surface reaction SiCH3* + H* → CH4* + Si* on the Si-terminated Mo3Si(110) surface by harmonic transition-state theory on optB88-vdW//rev-vdW-DF2 (remark: the same calculation in rev-vdW-DF2 missed its lab check on barriers) → log10 of the forward rate constant in s⁻¹ (200 °C, per site at unit coverages) -5.9, log10 of the forward rate constant in s⁻¹ (300 °C, per site at unit coverages) -2.6, log10 of the forward rate constant in s⁻¹ (400 °C, per site at unit coverages) -0.3, log10 of the backward rate constant in s⁻¹ (300 °C, per site at unit coverages) -6.0
atomic iodine overlayer on the silicon-terminated (210) face of TiSi (unit cell with b < c < a), 0.97 nm² cell by rev-vdW-DF2 (remark: lies above a mixture of thinner and denser layers in rev-vdW-DF2) → work function (2.1 per nm²) 4.79 eV, mean Bader charge per adsorbate (2.1 per nm²) -0.46 e
gaseous Rh(MeCp)⁻, quartet, anion of: (methylcyclopentadienyl)rhodium by r2SCAN-D4//ωB97X-D3(BJ) (remark: the doublet is spin-contaminated, so the true gap may differ much) → electronic energy of the doublet relative to the quartet 0.42 eV
Sb-doped β-Ga2O3 (C2/m, 4.17% of Ga sites substituted, 1.6×10²¹ cm⁻³), periodic array of neutral dopants, site beside 6 O, at the undoped r2SCAN lattice, site symmetry m, no spin-orbit coupling by r2SCAN (remark: not checked against measurements; another form is close in energy, and other methods may prefer it) → shift on doping of the lowest level into which the valence band edge splits -0.068 eV, spectral weight of the lowest level into which the valence band edge splits 11 %, shift on doping of the second-lowest level into which the valence band edge splits -0.020 eV, spectral weight of the second-lowest level into which the valence band edge splits 81 %
reactant complex of the gas-phase reaction CH3C(O)OH + Si(OH)(OSiH3)3 → H2O + Si(OSiH3)3(OC(O)(CH3)), singlet; second reactant: a molecular model of a lone silanol; surface modeled: silica by PBE0-D3(BJ)//ωB97X-D3(BJ) (remark: not checked against measurements) → enthalpy at 298 K relative to the separated reactants -42.9 kJ/mol
4H-carborundum, B_C-N_C associate, in its lowest form at each charge by HSE06 (remark: its two charges lie on unlike sites or axes; not checked against measurements) → transition level above valence band (+1/0) 0.29 eV, pressure coefficient of the transition level's height above the valence band (+1/0) 2 meV/GPa, pressure coefficient of the transition level's depth below the conduction band (+1/0) 1 meV/GPa
interstitial O at the coincidence interface of Al-terminated θ-CuAl2(001) with O-terminated α-quartz SiO2(0001), one solute atom per 1.08 nm², matched at 3:5 surface cells, rotated by 15°, SiO2 strained by 3.5% and -0.4% by PBEsol (remark: the same calculation in r2SCAN missed its lab check; an idealized interface, with no sites tried inside the SiO2; the partner has distorted; the conductor would break within itself first; the fracture surfaces are metastable; the bare oxygen-rich face may have a lower form) → Rice-Wang change in the work of separation per solute atom (negative if embrittling) (solute on the CuAl2 fracture surface) 0.34 eV
a shorted capacitor of polar (Pca21) Hf0.5Zr0.5O2 (001) between Mo(110) electrodes, 8 cation planes thick, ordered alloy, at +1% biaxial strain, bcc Mo strained to fit the film, abrupt single-domain model, polarization counted from cubic fluorite by LDA on r2SCAN+rVV10 geometries (remark: the same calculation in r2SCAN+rVV10 missed its lab check; includes any change in the interface's bonding) → change in the electron barrier on polarization switching (pointing away from the electrode minus toward it) 0.34 eV
a free-standing (112) film of 8 cation layers cut from tetragonal (P42/nmc) ZrO2, indexed on a 3.6 × 3.6 × 5.2 Å cell, with 5 H2O taken up on each face per 37 Å² cell by r2SCAN+rVV10 (remark: not checked against measurements; it may have no barrier to the lower form; only metastable) → effective coordination number in cation layer 1 (counted from the surface, mean of both faces) 6.5, effective coordination number in cation layer 2 (counted from the surface, mean of both faces) 6.2, effective coordination number in cation layer 3 (counted from the surface, mean of both faces) 6.2, effective coordination number in cation layer 4 (counted from the surface, mean of both faces) 6.5
NiSi (Pnma), Ni on Si's site paired with one Si vacancy by r2SCAN + transition-state theory with r2SCAN vibrations (remark: this method missed its lab check on diffusion in compounds; its lowest form is Ni vacancy plus 2 × Ni on Si's site; a lower path may exist; uses lower magnetic states in which it wasn't relaxed) → log10 of the defect's own diffusion coefficient in cm²/s at 300 °C (along c) -15.6
gaseous In(allyl), name: (allyl)indium by B2GP-PLYP-D3(BJ)//ωB97X-D3(BJ) (remark: not checked against measurements; a structure keeps a stray imaginary mode) → vertical ionization energy 7.47 eV, adiabatic ionization energy 6.86 eV, vertical electron affinity 0.08 eV, adiabatic electron affinity 0.18 eV
α-Al2O3 (R-3c), Hf on Al's site, neutral, 1 unpaired electron, averaged over directions by HSE06 (partly with r2SCAN force constants) + T-matrix and Boltzmann transport (remark: the same calculation in r2SCAN missed its lab check; leaves out scattering by the defect's spin or reorientation; may not be converged in the phonon mesh; the force constants are rough) → lattice thermal conductivity at 300 K (1e17 defects/cm³) 37.3 W/(m K), lattice thermal conductivity at 300 K (1e18 defects/cm³) 36.9 W/(m K), lattice thermal conductivity at 300 K (1e19 defects/cm³) 34.2 W/(m K), lattice thermal conductivity at 300 K (1e20 defects/cm³) 24.4 W/(m K), lattice thermal conductivity at 300 K (1e21 defects/cm³) 9.92 W/(m K)